transition-state theory on PBEsol predicts that a lone copper adatom at an A step on Cu(111) whose edge has ruthenium in every second site (remark: the same calculation in r2SCAN+rVV10 missed its lab check on barriers; the added element's arrangement is assumed; only a scale, as the barrier is under 3 kT) has an intralayer hop rate per path on the terrace, 100 °C of 1e+11 s⁻¹, an intralayer hop rate per path on the terrace, 250 °C of 2.4e+11 s⁻¹ and an intralayer hop rate per path on the terrace, 400 °C of 3.9e+11 s⁻¹.

transition-state theory on RPBE with r2SCAN+rVV10's prefactor gives Ir/Ir(111), single adatom at a B-type step with alternating Ir and Ag edge atoms (remark: the same calculation in r2SCAN+rVV10 missed its lab check on barriers; the adatom is metastable, as it's lower once it enters or rearranges the surface; the added element's arrangement is assumed) an intralayer hop rate per path on the terrace, 25 °C of 32000 s⁻¹, an intralayer hop rate per path on the terrace, 100 °C of 1.2e+06 s⁻¹, an intralayer hop rate per path on the terrace, 250 °C of 7.9e+07 s⁻¹ and an intralayer hop rate per path on the terrace, 400 °C of 7.9e+08 s⁻¹.

transition-state theory on r2SCAN+rVV10 predicts that a single Mo adatom at a close-packed step, with Ge in every second site of its edge, of Mo(110) (remark: this method missed its lab check on barriers; the adatom is metastable, as it's lower once it enters or rearranges the surface; the slab's magnetism may be an artefact; the added element's arrangement is assumed) has an intralayer hop rate per path on the terrace, 25 °C of 80 s⁻¹, an intralayer hop rate per path on the terrace, 100 °C of 9900 s⁻¹, an intralayer hop rate per path on the terrace, 250 °C of 2.4e+06 s⁻¹ and an intralayer hop rate per path on the terrace, 400 °C of 5e+07 s⁻¹.

transition-state theory on RPBE gives a single Ru adatom at a B step (with a triangular microfacet) of fcc Co(111) (remark: the same calculation in r2SCAN+rVV10 missed its lab check on barriers; only a scale, as the barrier is under 3 kT) an intralayer hop rate per path on the terrace, 250 °C of 2e+11 s⁻¹ and an intralayer hop rate per path on the terrace, 400 °C of 3.4e+11 s⁻¹.

transition-state theory on PBEsol predicts that a single Mo adatom at a triangular-microfacet step edge (B step) on the (0001) face of Ru (remark: the same calculation in r2SCAN+rVV10 missed its lab check on barriers) has an intralayer hop rate per path on the terrace, 25 °C of 390 s⁻¹, an intralayer hop rate per path on the terrace, 100 °C of 38000 s⁻¹, an intralayer hop rate per path on the terrace, 250 °C of 7.1e+06 s⁻¹ and an intralayer hop rate per path on the terrace, 400 °C of 1.3e+08 s⁻¹.

transition-state theory on RPBE with PBEsol's prefactor gives a lone rhodium adatom at an A step on Rh(111) whose edge has manganese in every second site (remark: the same calculation in r2SCAN+rVV10 missed its lab check on barriers; the adatom is metastable, as it's lower once it enters or rearranges the surface; the added element's arrangement is assumed) an intralayer hop rate per path on the terrace, 25 °C of 4.8e+09 s⁻¹, an intralayer hop rate per path on the terrace, 100 °C of 1.6e+10 s⁻¹ and an intralayer hop rate per path on the terrace, 250 °C of 6.6e+10 s⁻¹.

transition-state theory on PBEsol with r2SCAN+rVV10's prefactor gives an Au monomer at a B step, the kind with triangular microfacets, on Au(111) (remark: the same calculation in r2SCAN+rVV10 missed its lab check on barriers) an intralayer hop rate per path on the terrace, 25 °C of 1.3e+10 s⁻¹ and an intralayer hop rate per path on the terrace, 100 °C of 3.3e+10 s⁻¹.

transition-state theory on RPBE with r2SCAN+rVV10's prefactor gives a single Al adatom at an A step (with a square microfacet), with Ge in every second site of its edge, of Al(111) (remark: the same calculation in r2SCAN+rVV10 missed its lab check on barriers; the adatom is metastable, as it's lower once it enters or rearranges the surface; the added element's arrangement is assumed; only a scale, as the barrier is under 3 kT) an intralayer hop rate per path on the terrace, 25 °C of 5.7e+11 s⁻¹, an intralayer hop rate per path on the terrace, 100 °C of 7.9e+11 s⁻¹, an intralayer hop rate per path on the terrace, 250 °C of 1.2e+12 s⁻¹ and an intralayer hop rate per path on the terrace, 400 °C of 1.4e+12 s⁻¹.